Calculated properties

- AuZn in P63/mmc, (11-20) surface, 8.1 Å film: PBEsol+D3(BJ) (remark: doubtful: it includes the strain energy of another functional's geometry) specific surface energy 1.2 J m⁻²
- AgInTe<sub>2</sub>(11-20) slab in R3m, rhombohedral, d<sub>slab</sub> = 6.9 Å: PET-OMAD-S (machine-learned potential) specific surface energy 0.2 J m⁻²
- CdHgSeTe(11-20) slab in R3m, rhombohedral, d<sub>slab</sub> = 6.8 Å: PW91 specific surface energy 0.3 J m⁻²
- TiNiAl<sub>4</sub>(010) slab in Amm2, orthorhombic, d<sub>slab</sub> = 5.9 Å: LDA (remark: doubtful: it includes the strain energy of another functional's geometry) specific surface energy 1.9 J m⁻²
- CoFe(001) slab in Cmme, orthorhombic, d<sub>slab</sub> = 7.9 Å: MACE-MPA-0 (machine-learned potential) specific surface energy 2.8 J m⁻²
- hcp Ni(0001) slab, d<sub>slab</sub> = 6.0 Å: MEAM (force field) specific surface energy 1.5 J m⁻² [observed: Ni (Fm-3m): mean surface energy = 2.28 J/m²]
- α-CuInSe<sub>2</sub>(110) slab, d<sub>slab</sub> = 12.2 Å: PBEsol specific surface energy 0.4 J m⁻²
- VW in Cmmm, (100) surface, 6.2 Å film: PBE specific surface energy 3.6 J m⁻²
- TaTiB<sub>2</sub>(10-10) slab in R-3m, rhombohedral, d<sub>slab</sub> = 3.7 Å: SevenNet-l3i5 (machine-learned potential) specific surface energy 2.3 J m⁻²
- SiGe5C6 in P31m, (10-10) surface, 14.3 Å film: PBEsol specific surface energy 1.0 J m⁻²
- Ga<sub>2</sub>Se<sub>3</sub>(0001) slab in P6<sub>1</sub>22, hexagonal, d<sub>slab</sub> = 16.0 Å: PBEsol specific surface energy 0.1 J m⁻²
- ZnGeO<sub>3</sub> ilmenite(11-20) slab, d<sub>slab</sub> = 5.0 Å: PBEsol specific surface energy 1.1 J m⁻²
- In4AlSb5 in Cm, (010) surface, 4.6 Å film: vdW-DF-C09 (remark: doubtful: it includes the strain energy of another functional's geometry) specific surface energy 0.5 J m⁻²
- ordered CdS<sub>0.5</sub>Se<sub>0.5</sub>(110) slab in P4/mmm, tetragonal, d<sub>slab</sub> = 8.3 Å: PBE+D3 (remark: doubtful: it includes the strain energy of another functional's geometry) specific surface energy 0.6 J m⁻²
- FeVSi<sub>2</sub>(001) slab in P2<sub>1</sub>, monoclinic, d<sub>slab</sub> = 9.1 Å: LDA (remark: doubtful: it includes the strain energy of another functional's geometry) specific surface energy 3.1 J m⁻²
- rhombohedral Al<sub>4</sub>C<sub>3</sub>(11-20) slab in R-3m, rhombohedral, d<sub>slab</sub> = 8.3 Å: r2SCAN+D3(BJ) (remark: doubtful: it includes the strain energy of another functional's geometry) specific surface energy 2.3 J m⁻²
- L12 Fe<sub>3</sub>Pd(111) slab, d<sub>slab</sub> = 4.3 Å: MEAM (force field) specific surface energy 2.0 J m⁻²
- NaTl-type LiZn in Fd-3m, (111) surface, 14.0 Å film: PET-OMat-S (machine-learned potential) specific surface energy 1.2 J m⁻²
- YScAlN<sub>3</sub>(11-20) slab in P3m1, trigonal, d<sub>slab</sub> = 4.8 Å: r2SCAN (remark: doubtful: it includes the strain energy of another functional's geometry) specific surface energy 2.6 J m⁻²
- Al<sub>2</sub>AsBi(11-20) slab in R3m, rhombohedral, d<sub>slab</sub> = 8.6 Å: PBE specific surface energy 0.4 J m⁻²
- rock-salt ScN(001) slab in Fm-3m, cubic, d<sub>slab</sub> = 17.9 Å: LDA (remark: doubtful: it includes the strain energy of another functional's geometry) specific surface energy 1.5 J m⁻²
- C49 HfSi2 in Cmcm, (001) surface, 5.5 Å film: PBE specific surface energy 1.6 J m⁻²
- In4GaP5 in R3m, (11-20) surface, 6.1 Å film: r2SCAN+D3(BJ)-ATM specific surface energy 0.9 J m⁻²
- In2CTe in R3m, (11-20) surface, 5.9 Å film: PET-MAD-S 1.6 (machine-learned potential) specific surface energy 0.7 J m⁻²